Simulation summary

one Mo atom on free-standing monolayer 1H-MoTe2 with O in place of one Te of the upper face was studied in HSE06+rVV10 on r2SCAN+rVV10 geometries (remark: not checked against measurements), where its penetration barrier through the sheet from the most stable site equals 4.06 eV.

the gas-phase reaction TiCl3(OEt) → TiCl3 + OEt was studied in ωB97M(2)//PBE0-D3(BJ) (remark: not checked against measurements), where its reaction enthalpy for bond cleavage at 298 K equals 406.1 kJ mol⁻¹.

Within r2SCAN, the C_Si–Na_i complex in alpha-quartz silica (defect charge of +1) is found to have a Q_O (Bader, single atom at r = 2.9 Å from the defect centre) of -1.64 e, a Q_O (Bader, single atom at r = 3.0 Å from the defect centre) of -1.64 e, a Q_O (Bader, single atom at r = 3.3 Å from the defect centre) of -1.64 e, a Q_Si (Bader, single atom at r = 3.4 Å from the defect centre) of 3.26 e, a Q_O (Bader, single atom at r = 3.5 Å from the defect centre) of -1.64 e and a Q_Si (Bader, single atom at r = 3.7 Å from the defect centre) of 3.26 e.

Within r2SCAN + transition-state theory with r2SCAN vibrations, monoclinic Al8Mo3 (C2/m, no. 12) (stoichiometric compound, cell setting with β = 101°) (remark: this method missed its lab check on diffusion in compounds; a lower path may exist) is found to have a local Arrhenius slope −kB ∂ln D/∂(1/T) at 300 °C for net-transport, non-tracer D of Mo along c of 5.28 eV, a log10 of the mass-transport (non-tracer) diffusion coefficient of Mo along the c axis in cm²/s at 100 °C of -71.8, a log10 of the mass-transport (non-tracer) diffusion coefficient of Mo along the c axis in cm²/s at 300 °C of -47.0, a log10 of the mass-transport (non-tracer) diffusion coefficient of Mo along the c axis in cm²/s at 400 °C of -40.1, a frequency factor D0 for net transport of molybdenum along c, as distinct from tracer diffusion of 0.3 cm²/s and a Va of D_Mo parallel to the c-axis (net-transport diffusivity, not tracer) of 1.48 atomic volumes.

Within RPBE//r2SCAN+rVV10, the reaction HF(g) → HF(surface, split or whole) on hydroxylated MgO (111) facet (initially 13.1 bridging OH/nm²) at a surface uptake of 6.6 HF/nm² (surface area of 0.92 nm² per cell) (remark: not checked against measurements; a rebuilt layer, which a real surface needn't reach) is found to have a cumulative average reaction energy up to this coverage, starting from zero of -1.26 eV and a mean energy change of the reaction on going from 4.4 nm⁻² to this coverage of -1.20 eV.

Within ωB97X-D3(BJ), gaseous Sr(O2CH)⁺ (singlet, cation of: (formato)strontium) is found to have a central atom–ligand distance d(Sr–O) of 2.315 Å and a θ_O-Sr-O of 57 deg.

A surface Zn atom (bonded to 3 O, and to F of the adsorbate; 1.2 Å below the adsorbate-free surface's top heavy atom) beside reacted HF (split into F (on Zn) and H (on O)) on ZnO(0001) (wurtzite, hydroxylated, 5.6 bridging OH/nm²) (coverage 0.92 × 10¹⁴ cm⁻²) was studied in HSE06 ΔSCF on r2SCAN+rVV10 geometries (remark: its lab check passed, but had no case like this; the slab has an unscreened polarization field; the slab's own field lowers the top's lines by roughly 0.2 eV against the substrate's; other products may be lower), where its XPS chemical shift of Zn 2p3/2 from the substrate component equals 0.27 eV.

Within r2SCAN+rVV10//rev-vdW-DF2, the Si/Ti-terminated (131) surface of C54-type TiSi2 with an adsorbed SiF layer (lattice constants a < b < c) (in-plane cell area 1.11 nm²) (remark: not checked against measurements) is found to have a mean energy of formation per adspecies at a surface density of 14.5 nm⁻², relative to HF(g), SiH4(g) and H2(g) of -1.20 eV and a mean energy of formation per adspecies at a surface density of 16.3 nm⁻², relative to HF(g), SiH4(g) and H2(g) of -0.95 eV.

Hf2Ni (I4/mcm) (r2SCAN structure) was studied in HSE06 + Boltzmann transport with a constant mean free path (remark: the same calculation in r2SCAN missed its lab check), where its nH(295 K) from the magnitude of the mean Hall coefficient equals 1.02 ×10²² cm⁻³ and its ratio of Hall mobility to mean free path (in nm) at 295 K equals 1.87 cm²/Vs.

Within r2SCAN on r2SCAN+rVV10 geometries, a C atom (in C3H5O; bonded to 2 H and 2 C) of reacted EtCOOH (split into C3H5O (on Co and Si) and OH (on Si)) on adsorbate-free CoSi2(111) cut to expose an intact Si-Co-Si sandwich layer (coverage 0.91 × 10¹⁴ cm⁻²) (remark: other products may be lower) is found to have an atoms-in-molecules (AIM) charge on C in the ground state of 0.06 e, a Bader atomic charge q(C) in the core-hole final state, hole charge counted of -1.08 e and a number of electrons gained by the adsorbate on core-hole formation from Bader analysis, which overestimates the charge transfer of 0.58.

the gas-phase dissociative electron attachment e⁻ + Co(CO)(NO)(CNMe) → Co(CO)(NO) + CNMe⁻ (as loosely held pieces) (CNMe: methyl isocyanide) was studied in ωB97M-V//ωB97X-D3(BJ) (remark: not checked against measurements; spin-contaminated), where its thermodynamic threshold (T = 0 K) equals 1.70 eV.

The F_O–N_O complex in bixbyite indium oxide (charge +1, spin 1/2, about C1 symmetry, nucleus: In with 5 O at 2.17 to 2.21 Å and 1 N at 2.21 Å, 2.21 Å from the atom with the most spin) was studied in r2SCAN on HSE06 geometries, where its ¹¹⁵In nuclear quadrupole coupling constant equals 158 MHz and its local spin population from Voronoi analysis equals -0.004 electrons.